Ba$_{3}$CdOs$_{2}$O$_{9}$ [#164] | r²SCAN | density 8.33 g/cm³ | energy above competing phases -44 meV/atom | cohesive energy 5.36 eV/atom
Ti$_{3}$Rh$_{5}$ [#55] | GGA-PBE | density 9.33 g/cm³ | energy above competing phases -94 meV/atom | cohesive energy 6.34 eV/atom | states at Fermi level 0.53 per eV per atom
Cs2PtBr2Cl4 [I4/mmm] | GGA-PBE | density 4.08 g/cm³ | energy above competing phases 2 meV/atom | cohesive energy 2.95 eV/atom
KZn2(BO3)Cl2 [R32] | r²SCAN | density 2.67 g/cm³ | energy above competing phases -13 meV/atom | cohesive energy 4.39 eV/atom
Ba$_{2}$ZrTiS$_{6}$ [#186] | r2SCAN+rVV10 | density 4.18 g/cm³ | energy above competing phases 36 meV/atom | cohesive energy 5.42 eV/atom
Lu$_{3}$HfIr$_{4}$ [#229] | GGA-PBE | density 16.39 g/cm³ | energy above competing phases 23 meV/atom | cohesive energy 6.92 eV/atom | states at Fermi level 0.74 per eV per atom
Sr2MnFeO5 [Ima2] | r2SCAN+U | density 5.04 g/cm³ | energy above competing phases -1 meV/atom
ScVO$_{4}$ [#63] | r²SCAN | density 3.40 g/cm³ | energy above competing phases 13 meV/atom | cohesive energy 6.47 eV/atom [lab value: ScVO4 (I41/amd): density = 3600 kg/m³]
MnO [I-4m2] | r2SCAN+U | density 4.46 g/cm³ [lab value: MnO (Fm-3m): density = 5.43 g/cm³ (293 K)]
Zr$_{3}$Ag [#223] | r²SCAN | density 7.42 g/cm³ | energy above competing phases 65 meV/atom | cohesive energy 4.99 eV/atom | states at Fermi level 1.26 per eV per atom
K$_{2}$CoFeO$_{4}$ [#82] | r²SCAN | density 3.55 g/cm³ | energy above competing phases 8 meV/atom | cohesive energy 4.44 eV/atom
Mn$_{5}$AsTe$_{4}$ [#166] | r²SCAN | density 6.23 g/cm³ | cohesive energy 3.29 eV/atom | states at Fermi level 0.27 per eV per atom
V$_{2}$Mn [#139] | r²SCAN | density 7.04 g/cm³ | energy above competing phases 13 meV/atom | cohesive energy 4.33 eV/atom | states at Fermi level 0.49 per eV per atom
Sb$_{2}$O$_{5}$ [#15] | r²SCAN | density 6.65 g/cm³ | energy above competing phases -127 meV/atom | cohesive energy 4.17 eV/atom [lab value: density = 6.7 g/cm³, cohesive energy = 4.2 eV per atom]
tetragonal LaOF | r²SCAN | density 5.97 g/cm³ | energy above competing phases -58 meV/atom | cohesive energy 6.71 eV/atom [lab value: LaOF (CaF2 type, Fm-3m): density = 6 g/cm³ (X-ray density from lattice constants, X-ray diffraction)]
Cs$_{3}$Sn$_{3}$Bi [#173] | r2SCAN+rVV10 | density 4.22 g/cm³ | energy above competing phases 105 meV/atom | cohesive energy 2.51 eV/atom